Calculated properties

[a collision-limit estimate on ωB97M-V//PBE0-D3(BJ)] gas-phase reaction Ti(vinyl)(NMe2)3 → Ti(NMe2)3 + vinyl (remark: not checked against measurements): log10 of the upper limit to the high-pressure-limit rate constant (s⁻¹) at 200 °C = -14.3, log10 of the upper limit to the high-pressure-limit rate constant (s⁻¹) at 300 °C = -8.6, log10 of the upper limit to the high-pressure-limit rate constant (s⁻¹) at 400 °C = -4.5
[RPBE] Pd at the coincidence boundary between Mo (001) and TiN (001), interfacial solute density of one atom per 0.79 nm², 8:9 surface cells in coincidence at 45°, TiN side strained by -0.7% and -0.7% (remark: the same calculation in r2SCAN missed its lab check; an idealized interface, with no sites tried inside the TiN): Rice-Wang strengthening energy per solute atom (positive = strengthening, negative = embrittling), solute remaining on the Mo surface = 0.46 eV
[HSE06 at r2SCAN's lattice] monoclinic HfO2 (space group P21/c), Be on Hf's site, charge -2, C1 symmetry, local vibrational mode: the highest of 2 (remark: its lab check passed, but had no case like this): harmonic wavenumber ν̃ = 1015 cm-1
[DFT-LDA] monoclinic (P21/c) Hf0.5Zr0.5O2 with Sc on 6.25% of the cation sites and compensating vacancies on 1.56% of the O sites, stress-free, one quasi-random Hf15Zr15Sc2O63 cell (remark: not checked against measurements): mean electronic dielectric constant = 5.09
[TASK on r2SCAN+rVV10 geometries] a shorted capacitor of wurtzite Al0.67Sc0.33N (0001) between Pt(111) electrodes, 8 cation planes thick, ordered alloy with zigzag chains of the rarer cation, fcc Pt strained to fit the film, abrupt single-domain model, with Mg in place of all the outermost cations at its top interface, polarized away from the top interface (remark: not checked against measurements): normal component of the electric field within the film (negative if directed against the polarisation) = -0.6 MV/cm
[DFT (PBEsol)] perovskite SrHfO3 with 2 Ga substituting for Hf and 1 O vacancy per 8 formula units, lowest arrangement found, stress-free, space group Amm2, pseudocubic axes a ≤ b ≤ c, single domain at 0 K and fixed strain (remark: not checked against measurements; the cell is polar, so this may be a frozen ferroelectric's response; its symmetry isn't settled): dielectric constant along b between fields of ±1 MV/cm = 30.7, polarization change ΔP along b under a field of 1 MV/cm applied in the stiffer sense = 2.62 μC/cm², b-axis energy storage density (ESD) at 1 MV/cm in the stiffer sense = 1.28 J/cm³, field-induced polarization at 1 MV/cm along b in the softer sense = 2.64 μC/cm², stored energy density at 1 MV/cm along the b axis for the softer field polarity = 1.30 J/cm³
[r2SCAN+rVV10] lone V atom on a substrate-free pristine 1T-PtSe2 single layer, at its final position after adsorption (remark: this method missed its lab check): distance from the sheet's mid-plane = 2.19 Å
[r2SCAN+rVV10] amorphous SiO2 surface bearing 4.1 OH per square nanometer, etch step (*O)3SiF + PF3(g) → (*O)2SiF2 + *OPF2 (PF3 breaking the Si-O back bond), Si site, starting coordination 1 F (1.58 Å) + 3 O (1.60, 1.61, 1.63 Å), rupture of the 1.63 Å bond, lateral cell area 1.45 nm² (remark: one patch of a glass that a learned potential made; one site of one small amorphous model; the reference surface relaxed to a lower form; the surface is metastable, as it has a lower form; charges from the smooth valence density): Σq_Bader (gas-derived atoms, TS) = -0.12 e, summed Bader partial charge of the atoms supplied by the gas (after reaction, before product desorption) = -0.08 e
[rev-vdW-DF2] Mo_5 cluster on a 1T-SnS2 monolayer, unreacted on the surface (remark: the same calculation in r2SCAN+rVV10 missed its lab check; a much lower form may have been missed; a larger cell may hold a lower, longer shape; rests on an intact structure that is metastable against reacting with the surface; the flat form isn't level): energy of the heaped or upright form less the flat-lying form = -0.67 eV
[ωB97M-V/SMD//B3LYP-D4 with no outer waters] [Ce(NH3)(H2O)8]⁴⁺ in the aqueous phase, tricapped trigonal prismatic, singlet: Wiberg bond index between Ce and coordinated ammonia = 0.55, lowest Ce–H2O bond order (Wiberg) = 0.43, highest Wiberg bond index (WBI) between Ce and a coordinated water molecule = 0.46
[r2SCAN on r2SCAN+rVV10 geometries] free-standing (111) slab of monoclinic (P21/c) Hf0.5Zr0.5O2 with 8 cation layers, alternating Hf and Zr planes, 4 O per surface per 49 Å² cell replaced by 2 F each (remark: not checked against measurements): surface energy σ (mean of both faces, relative to the crystal and free HF and H2O at 0 K) = -0.92 J m-2, relative energy (references: monoclinic P21/c bulk, free HF and free H2O, 0 K) = -176.0 meV per cation, E(products) − E(reactants) per O replaced by 2 F when the clean slab reacts with HF and liberates H2O = -1.781 eV, unsigned vacuum potential jump ΔV_vac between opposite faces = 0.03 eV
[RPBE//rev-vdW-DF2] Ru(0001): NHNH* → 2 NH* (remark: not checked against measurements): ΔEr (each adsorbed species calculated separately) = -2.13 eV